Computed values

formula	space group	theory	result
AlCuMg₁₄	P-6m2	r2SCAN	electrons per atom (filled shells, Cu 3d) 9.9; band centre from the Fermi level (filled shells, Cu 3d) -2.85 eV; electrons per atom (filled shells, Al 3p) 3.6; band centre from the Fermi level (filled shells, Al 3p) -2.68 eV
Zn₄Mg₈La	I4/mmm	r2SCAN	electrons per atom (filled shells, La 5d) 3.4; band centre from the Fermi level (filled shells, La 5d) -1.40 eV; electrons per atom (filled shells, La 4f) 0.1; band centre from the Fermi level (filled shells, La 4f) -1.01 eV; electrons per atom (filled shells, Zn 3d) 10; band centre from the Fermi level (filled shells, Zn 3d) -7.48 eV